First-principles data

zinc-blende SiGe, Fᵢ–V_Ge complex, an ordered alloy, charge -1, spin 1, about Cs symmetry, nucleus: Si with 4 Ge at 2.39 to 2.40 Å, 2.39 Å from the atom with the most spin, mean of 2 alike; PBEsol on HSE06 geometries (remark: the isotropic part lacks core polarization); ²⁹Si Fermi contact term: -5.07 MHz; anisotropic HF interaction constant b for ²⁹Si (defined by A∥ = a + 2b): -1.20 MHz